Calculated properties

compound; space group; system; theory; remark; result
Ga5AlAs2Sb4; Pm; -; PBEsol; -; bulk modulus 56 GPa
(010)-oriented MgHf₃Pt₂ surface; #26; film thickness 8.0 Å; PBEsol; -; density of states within about 0.2 eV of the Fermi level 0.961 states/eV per atom
(112̄0)-oriented PbGeTeO₆ surface; #149; film thickness 10.2 Å; PBEsol; -; surface energy 0.94 J/m²
(100)-oriented WFePt₂ surface; #139; film thickness 5.7 Å; PBEsol; -; "mean distance to the nearest neighbour 2.632 Å; distance between the film's outermost nuclei 3.745 Å; shortest distance between two atoms 2.610 Å"
SrPdF₆; #166; substitutional O impurity at the F site, site fraction 1/24; B3LYP; -; "calculated widest gap near the Fermi level 3.717 eV; calculated gap between filled and empty levels 3.717 eV; net spin moment of the cell 1 μB; largest spin moment on one atom 0.840 μB"
Ag₃Cd; #221; -; r2SCAN; -; volume 18.0 Å³ per atom
BaRuIrAs₂; #119; -; HISS; -; calculated band gap 0.00 eV
CsLi₃Ta₂Nb₂S₁₂; #12; -; r2SCAN; -; volume 20.0 Å³ per atom
Zr2InC; R-3m; Mg substituting for In, 1 in 7; HSE06; -; density of states within about 0.4 eV of the Fermi level 0.290 states/eV per atom
Nb₃V₄Sn₂; #164; -; r2SCAN; doubtful: a missing or small moment may come from starting with too little spin, or none; density of states within about 0.4 eV of the Fermi level 0.973 states/eV per atom
Fe₃Ir; #166; neutral Ir vacancy, in the iron-rich limit, using a cell of 32 atoms; PBEsol; -; formation energy 1.96 eV
SnGe₃; #160; neutral Ge vacancy (site 3 of 6), in the germanium-rich limit, using a cell of 32 atoms; LDA; doubtful: it includes the strain energy of another functional's geometry; formation energy 2.48 eV